Simulation summary

Experimentally, Co (Fm-3m) has a bulk modulus of 187 GPa (fcc).
Task: estimate the PBEsol result for fcc cobalt.
Answer: compression modulus 248 GPa

Q: What does SevenNet-l3i5+D3(BJ) (machine-learned potential) give for In4TeSe2S (P3m1)?
A: The compression modulus is 29 GPa.

Task: estimate the SevenNet-0 (machine-learned potential) result for KTlSnF6 (P3m1).
Answer: compression modulus 24 GPa

Q: What does MACE-MPA-0 (machine-learned potential) give for InGaAlP3 (P3m1)?
A: The compression modulus is 80 GPa.

Task: estimate the r2SCAN result for ordered Sn0.5Si0.5O2 (F-43m).
Answer: compression modulus 117 GPa

Task: estimate the PET-OMat-S (machine-learned potential) result for PdAl2Si2 (P-3m1).
Answer: compression modulus 88 GPa

Q: What does SevenNet-0 (machine-learned potential) give for Zn2HgSeTe2 (P3m1)?
A: The compression modulus is 41 GPa.

Experimentally, unstrained AlSb (zincblende, F-43m) has a bulk modulus of 58.2 GPa.
Q: What does MACE-MPA-0 (machine-learned potential) give for wurtzite aluminum antimonide (on the lattice of GaSb)?
A: The compression modulus is 54 GPa.

Task: estimate the PBE result for KAgSnF6 (F-43m).
Answer: compression modulus 35 GPa

Task: estimate the r2SCAN result for CuPt-ordered InGaSb2 (R3m).
Answer: compression modulus 47 GPa

Q: What does PBE+D3(BJ) give for ordered GaSe0.75S0.25 (P3m1)?
A: The compression modulus is 32 GPa.

Task: estimate the PBE+D3(BJ) result for hafnium trisulfide (P21/m).
Answer: compression modulus 45 GPa

Task: estimate the SevenNet-0 (machine-learned potential) result for HfTaC (R3m).
Answer: compression modulus 207 GPa

Q: What does MACE-MPA-0 (machine-learned potential) give for Zn4SnSiO8 (I-4)?
A: The compression modulus is 110 GPa.

Task: estimate the PBEsol result for MoRu (P4/mmm).
Answer: compression modulus 306 GPa

Q: What does PET-OMat-S (machine-learned potential) give for CrZnSe2 (P3m1)?
A: The compression modulus is 54 GPa.